DFT results

Formula, Case, Theory, Remark, ⁶⁷Zn quadrupolar coupling constant C_Q [MHz]
amorphous InGaZnO4 of low density (4.75 g/cm³), "Zn atom (bonded to 3 O; 3.21 Å from the defect) at an O vacancy (charge 0; the missing O was bonded to 1 In and 2 Ga; nearest metals Ga at 1.5 Å, In at 1.9 Å, Ga at 2.7 Å, Zn at 3.2 Å and Zn at 3.3 Å)", HSE06 on r²SCAN geometries, such values missed their lab check; a learned potential made the glass, 52.6